DFT results

MgCdZn2O4 (space group No. 38), -1.6% uniaxial strain along [010] | DFT (PBEsol) | lowest optical phonon at the zone centre (negative if imaginary) 36.68 cm⁻¹
RbLiSn2Cl6 (space group No. 123), at 3 GPa | RPBE | calculated smallest direct gap 0.823 eV
TiHf2NbO8 (space group No. 35) | PET-OMat-S (machine-learned potential) | lowest optical phonon at the zone centre (negative if imaginary) 95.47 cm⁻¹
BSb, sheet | r2SCAN meta-GGA (remark: doubtful) | density of states within about 0.2 eV of the Fermi level 0.416 states/eV per atom